Simulation summary

Formula, Symmetry, Case, Method, Result
WReO6, Pmma, +3% uniaxial strain along [100], PBEsol, distance from tungsten to the furthest atom in its first coordination sphere 1.924 Å; mean transverse strain ε_trans -1.024 %
Nb3W3C5, Cm, +0.8% uniaxial strain along [100], PBE, distance from tungsten to the furthest atom in its first coordination sphere 2.220 Å; mean transverse strain ε_trans -0.208 %
orthorhombic ordered W0.25Mo0.75Te2, "Imm2, #44", (001) plane strained biaxially by -2.4%, rev-vdW-DF2, distance from tungsten to the furthest atom in its first coordination sphere 2.736 Å; ε_zz (z normal to the (001) plane) 0.867 %
W4SeS7, Cm, -2.4% biaxial strain in the (100) plane, PBE+D3(BJ), distance from tungsten to the furthest atom in its first coordination sphere 2.519 Å; ε_zz (z normal to the (100) plane) 0.829 %
WMo3S8, Pmm2, +0.75% biaxial strain in the (010) plane, r2SCAN+D3(BJ), distance from tungsten to the furthest atom in its first coordination sphere 2.409 Å; ε_zz (z normal to the (010) plane) -0.282 %
orthorhombic WTiO4, "Cmmm, #65", (010) plane strained biaxially by +1%, PBE, distance from tungsten to the furthest atom in its first coordination sphere 2.036 Å; ε_zz (z normal to the (010) plane) -0.414 %
monoclinic W2As3, "C2/m, #12", +1.6% uniaxial deformation along [100], PBE, distance from tungsten to the furthest atom in its first coordination sphere 2.899 Å; mean transverse strain ε_trans -0.504 %
Nb4W3Mo, Pm, -1.5% biaxial strain in the (001) plane, r²SCAN, distance from tungsten to the furthest atom in its first coordination sphere 2.883 Å; ε_zz (z normal to the (001) plane) 2.071 %
monoclinic WMo5, "C2/m, #12", (100) plane strained biaxially by +1%, r²SCAN, distance from tungsten to the furthest atom in its first coordination sphere 2.761 Å; ε_zz (z normal to the (100) plane) -0.862 %
orthorhombic TaWMo2Se8, "Pmm2, #25", (010) plane strained biaxially by +3%, PBE+D3(BJ), distance from tungsten to the furthest atom in its first coordination sphere 2.561 Å; ε_zz (z normal to the (010) plane) -1.066 %
NbW2Mo3, C2/m, -1.6% biaxial strain in the (010) plane, r²SCAN, distance from tungsten to the furthest atom in its first coordination sphere 2.778 Å; ε_zz (z normal to the (010) plane) 1.377 %
WMoSe4, Pmma, -2% biaxial strain in the (100) plane, PBE+D3(BJ), distance from tungsten to the furthest atom in its first coordination sphere 2.521 Å; ε_zz (z normal to the (100) plane) 0.811 %
monoclinic ordered W0.6Mo0.4Si2, "C2/m, #12", +1% uniaxial deformation along [010], PBEsol, distance from tungsten to the furthest atom in its first coordination sphere 2.616 Å; mean transverse strain ε_trans -0.192 %
monoclinic TiWNi4, "C2/m, #12", (010) plane strained biaxially by -2%, PBE, distance from tungsten to the furthest atom in its first coordination sphere 2.829 Å; ε_zz (z normal to the (010) plane) 2.941 %
MnP-type tungsten phosphide, "Pnma, #62", +0.5% uniaxial deformation along [100], PBE, distance from tungsten to the furthest atom in its first coordination sphere 2.558 Å; mean transverse strain ε_trans -0.140 %
orthorhombic WHfO4, "Cmmm, #65", -, PBE, distance from tungsten to the furthest atom in its first coordination sphere 2.071 Å